Q: What does HSE06 give for CaAl₂ThO₆ (Pmc2₁)?
A: The calculated band gap is 6.5 eV.

Q: What does r2SCAN+rVV10 give for NaMnCrO₄ (P2₁/m)?
A: The density is 4.08 g/cm³, the energy above competing phases is -9 meV/atom and the cohesive energy is 5.08 eV/atom.

Q: What does HSEsol give for Ag2PdCl6 (Fm-3m)?
A: The calculated least direct gap is 1.88 eV, the density is 4.49 g/cm³ and the energy above competing phases is 170 meV/atom.

Q: What does r2SCAN+rVV10 give for LiAu₃S₂ (Pccm)?
A: The volume is 21 Å³ per atom.

Task: estimate the r2SCAN result for BaSrLu₂O₅ (Cmcm).
Answer: volume 16 Å³ per atom

Q: What does r2SCAN give for Mn₂Ga₃ (P4/m)?
A: The density is 7.35 g/cm³, the energy above competing phases is 28 meV/atom, the cohesive energy is 3.17 eV/atom and the states at Fermi level is 0.30 per eV per atom.

Q: What does HSE06 give for RhAsS (P213)?
A: The calculated band gap is 1.9 eV.
In the lab, RhAsS (phase not stated) shows a band gap of 1.2 eV.

Task: estimate the r2SCAN+U result for GdMgAlTiO₆ (Pc).
Answer: density 5.71 g/cm³ and energy above competing phases 69 meV/atom

Task: estimate the PBE result for HfZrTa₄Si₂ (I4̄m2).
Answer: volume 18 Å³ per atom

Task: estimate the HSE06 result for AgTaI₆ (C222₁).
Answer: calculated least direct gap 1.50 eV

Q: What does r2SCAN give for W₂OsB₂ (P4/mnc)?
A: The formation energy is -0.3 eV per atom.

Q: What does r2SCAN give for Li₈Sb₂Te (Immm)?
A: The density is 3.35 g/cm³, the energy above competing phases is 23 meV/atom and the cohesive energy is 2.66 eV/atom.

Task: estimate the r2SCAN result for Y3Mg2N4Cl (P-3m1).
Answer: formation energy -1.7 eV per atom

Task: estimate the r2SCAN result for LuBiB₂O₆ (P2₁/c).
Answer: magnetic moment 0.0 μB per atom

Task: estimate the r2SCAN result for indium(III) telluride (Imm2).
Answer: calculated band gap 0.6 eV
Experimentally, In2Te3 (sphalerite, F-43m) has a band gap of 1.04 eV.

Task: estimate the r2SCAN+rVV10 result for chromium(III) oxychloride (I4/m).
Answer: density 3.82 g/cm³ and cohesive energy 4.61 eV/atom
Measurements on CrOCl (Pmmn) find a density of 3.5 g/cm³.

Q: What does r2SCAN+rVV10 give for NiTcI₆ (P4₂/m)?
A: The largest atomic moment is 2.22 μB, the magnetisation is 0.04 T and the lead of parallel spins over the best other order is -49 meV per magnetic atom.

Task: estimate the PBE result for Na₂MgBeF₆ (Fm3̄m).
Answer: magnetic moment 0.0 μB per atom

Q: What does r2SCAN+rVV10 give for Co₇O₁₂ (R3̄)?
A: The volume is 9 Å³ per atom.

Q: What does PBE give for the NaCl-type lanthanum monoselenide (100) surface?
A: The work function is 2.5 eV.

Task: estimate the r2SCAN result for RbCr(CO₃)₂ (R3̄) (remark: the magnetic order is undecided).
Answer: largest atomic moment 2.44 μB, magnetisation 0.27 T and lead of parallel spins over the best other order 0.0 meV per magnetic atom

Task: estimate the a learned potential, at 300 K with vibrations, on a structure that the potential relaxed and DFT didn't result for Ba₄Mo₁₃O₁₄N₇ (P4/mmm).
Answer: volume at 300 K with vibrations by a learned potential 12.33 Å³ per atom

Task: estimate the r2SCAN result for nickel orthotellurate (R3).
Answer: density 6.42 g/cm³, energy above competing phases -35 meV/atom and cohesive energy 4.50 eV/atom

Q: What does r2SCAN give for GdRu6SnC2 (Fm-3m)?
A: The density is 10.87 g/cm³, the energy above competing phases is 115 meV/atom, the cohesive energy is 6.09 eV/atom and the states at Fermi level is 0.46 per eV per atom.